Computed values

MoCa3O6 (R-3, No. 148) was studied in mTASK, where its mean electron effective mass equals 2.59 m_e.
Li2Ta5NbO16 (Pc) was studied in GGA-PBEsol (remark: doubtful), where its mean electron effective mass equals 1.90 m_e.
CaHOAt (C2/m) was studied in TM, where its mean electron effective mass equals 0.26 m_e.
Within rVV10, a sheet of Bi2Sb4S4Te5 (Cm) (1 layer) is found to have a mean electron effective mass of 0.13 m_e.
In4AuAg3O8 (R-3m, No. 166) was studied in GGA-PBEsol, where its mean electron effective mass equals 0.94 m_e.
Rb2AsSnH (P21/m, No. 11) was studied in r2SCAN meta-GGA, where its mean electron effective mass equals 0.21 m_e.
chalcopyrite AlCuSe2 (I-42d, No. 122) was studied in WC, where its mean electron effective mass equals 0.11 m_e.
Within DFT-LDA, MgCN2 (R-3m, No. 166) is found to have a mean electron effective mass of 0.93 m_e.
CaBa2B2S6 (C2/m, No. 12) was studied in r2SCAN meta-GGA, where its mean electron effective mass equals 0.82 m_e.
TlKTe2 (I4/mcm, No. 140) was studied in r2SCAN meta-GGA (remark: doubtful: the gap is so narrow that the bands may be inverted), where its mean electron effective mass equals 0.20 m_e.
ordered PbS0.6Te0.4 (R-3m, No. 166) was studied in SOGGA (remark: doubtful), where its mean electron effective mass equals 0.13 m_e.
Ca3PBrCl2 (P4/mmm) was studied in GGA-PBEsol, where its mean electron effective mass equals 0.38 m_e.